Computed values

r2SCAN predicts that BaZn2Ge2 [I4/mmm, no. 139] has an average atomic basin volume of barium from Bader analysis of 25.7 Å3, an average atomic basin volume of zinc from Bader analysis of 18.2 Å3 and an average atomic basin volume of germanium from Bader analysis of 23.6 Å3.